Computed values

According to PBEsol with a finer k-mesh on r²SCAN+rVV10 geometries, a slab of hexagonal wurtzite Al0.67Sc0.33N(0001) in contact on both sides with the (0001) surface of short-circuited ruthenium electrodes (8 cation planes thick, ordered alloy with zigzag chains of the rarer cation, hcp Ru strained to fit the film, abrupt single-domain model, with 2/3 N added for each outermost cation at its top interface) (remark: not checked against measurements) has a ΔE (Pup state minus P_down state) of -1.89 J m⁻². At the PBEsol with a finer k-mesh on r²SCAN+rVV10 geometries level, the short-circuited W(110)/Pca2_1-ZrO2(001)/W(110) heterostructure (8 cation planes thick, bcc W strained to fit the film, abrupt single-domain model, polarization counted from cubic fluorite, with 1/2 N added for each outermost cation at its top interface) (remark: not checked against measurements) shows a ΔE (Pup state minus P_down state) of 0.05 J m⁻². According to spin-polarized r²SCAN+rVV10 on geometries relaxed without spin, a short-circuited RuAl(110)/Hf0.5Zr0.5O2(001)/RuAl(110) capacitor with a ferroelectric Pca2_1 film (8 cation planes thick, ordered alloy, CsCl-type RuAl strained to fit the film, abrupt single-domain model, polarization counted from cubic fluorite, with 1/2 O removed for each outermost cation at its top interface) (remark: not checked against measurements) has a ΔE (Pup state minus P_down state) of 0.13 J m⁻². According to RPBE on r²SCAN+rVV10 geometries, a short-circuited TiN(111)/Hf0.5Zr0.5O2(001)/TiN(111) capacitor with a polar Pca2_1 film and Ti-terminated electrodes (8 cation planes thick, ordered alloy, rock-salt TiN strained to fit the film, abrupt single-domain model, polarization counted from cubic fluorite, with Sc in place of all the outermost cations and 1/2 O removed for each outermost cation at its top interface) (remark: not checked against measurements) has a ΔE (Pup state minus P_down state) of -0.50 J m⁻².